HSE06@PBE predicts that rhombohedral Ag₃AsSe₃ in R3c (under biaxial strain of -1.5% in the (0001) plane) has a calculated energy gap of 1.27 eV.

hybrid DFT (HSE06) gives rhombohedral CaMn₃SiGe₃O₁₂ in R3̄ (fixed CaCu₃SiGe₃O₁₂ cell) a calculated energy gap of 3.25 eV.

DFT (r2SCAN) gives Nb2Mo5 in I4/mmm a volume of 16.2 Å3/atom.

DFT-PBEsol gives tetragonal VBAsO in P4/nmm a formation energy from the elements of -0.37 eV per atom.

DFT-PBEsol gives cubic Ti₃Ru in Fm3̄m (at p = 5 GPa) a volume of 14.6 Å3/atom.

MACE-MPA-0 (machine-learned potential) gives trigonal Ni₃CuAl₂ in P3m1 a Voigt–Reuss–Hill shear modulus of 56.15 GPa, a Young's modulus E in the Hill approximation of 148.9 GPa, a c11 of 219.2 GPa, a c12 of 98.64 GPa, a c13 of 90.45 GPa and a c33 of 293.4 GPa.

HSE06+D3 gives C16H11N3 in P-1 (at 1 GPa) a calculated energy gap of 2.47 eV.

DFT (r2SCAN) predicts that hexagonal AuZnAs in P6₃mc (remark: without LO-TO splitting) has a highest optical phonon frequency at Γ of 234 cm^-1.